Simulation summary

- InGaZnO4 in a low-density amorphous state at 5.24 g/cm³, In atom (bonded to 5 O; 3.66 Å from the defect) at interstitial H (charge +1; as a hydroxyl; nearest metals Ga at 2.4 Å, Zn at 2.5 Å, Ga at 2.7 Å, Ga at 3.4 Å and Zn at 3.5 Å): r2SCAN (remark: not checked against measurements; a learned potential made the glass; without the cell's charged background, about 0.2 eV higher per unit of positive charge; with the core hole its sign may differ) initial-state In 1s binding-energy shift (relative to its element's mean in the defect-free film) 0.45 eV, initial-state In 1s binding-energy shift (relative to the same atom without the defect) 0.14 eV